4H-CSi, O-on-C substitution, 4H polytype, charge state +1, point group Cs
functional: RPBE at r2SCAN's lattice
average distance between the defect O atom and 3 neighboring Si atoms: 1.893 angstrom